Computed values

Within GGA-PBEsol, Li<sub>3</sub>BiBrCl<sub>5</sub> [#1] is found to have a maximum longitudinal piezoelectric stress coefficient e of 0.13 C m⁻², a maximum longitudinal piezoelectric strain coefficient d of 8.5 pC/N, a maximum longitudinal piezoelectric voltage coefficient of 72.0 mV m/N, a max. piezoelectric d<sub>shear</sub> over all cuts of 35.9 pC/N, a hydrostatic piezoelectric charge coefficient of 5.5 pC/N and a highest electromechanical coupling k² of a plate in the thickness-longitudinal mode of 0.5 %. CsInF<sub>4</sub> [#38] was studied in GGA-PBEsol, where its maximum longitudinal piezoelectric stress coefficient e equals 0.17 C m⁻² and its highest electromechanical coupling k² of a plate in the thickness-longitudinal mode equals 0.8 %.